Calculated properties

Fe5Co2 (C2/m)
functional: GGA-PBEsol
shortest distance between two atoms: 2.405 Å

GaInAl2Te3Se(010) slab (No. 71), 8.8-Å-thick slab
functional: GGA-PBEsol
work function: 4.34 eV

Co21Mn2B6 (No. 225), substitutional Pt on the Co site (12-fold site), 1 out of 21
functional: GGA-PBE
density of states within about 0.4 eV of the Fermi level: 1.121 states/eV per atom
spin polarisation near the Fermi level: -19.60 %
net spin moment of the cell: 24.32 μB
largest spin moment on one atom: 2.544 μB

HfSnS4 (P2/m), sheet, 1 layer
functional: LDA
ionization energy: 6.73 eV

ZrTiSi4 (F222), (110) surface, 6.4 Å film
functional: GGA-PBEsol
density of states within about 0.2 eV of the Fermi level: 0.555 states/eV per atom

Co3LiNa2O6(100) slab (No. 12), 6.3-Å-thick slab
functional: LDA+U
ionization energy: 4.10 eV

Cu(111) slab, 10.5-Å-thick slab
functional: rSCAN
work function: 4.97 eV
experiment: work function = 4.94 eV (single crystal, (111) face, clean surface)

CdPb2S2Se (No. 156), substitutional Bi on the Cd site, 1 out of 4
functional: GGA-PBE
lattice constant a: 4.192 Å
lattice constant c: 10.34 Å
mean distance from the doped site to its 6 nearest neighbours: 2.919 Å
change in volume per atom: 1.981 %

ordered NiGe0.5Si0.5, film with its surfaces parallel to the (100) planes, approximately 9 Å thick, with Sn on the outermost Ge sites
functional: GGA-PBEsol
work function: 4.40 eV

SnIn (No. 221), substitutional Ge on the In site, 1 out of 16
functional: GGA-PBEsol
remark: doubtful
density of states within about 0.4 eV of the Fermi level: 0.430 states/eV per atom

D023 Al3Zr(100) slab (No. 139), 8.0-Å-thick slab
functional: EAM (force field)
surface energy: 1.02 J/m²

ordered Ga0.2Al0.8As(100) slab (No. 44), 4.1-Å-thick slab
functional: HSE06@PBE
calculated band gap: 2.57 eV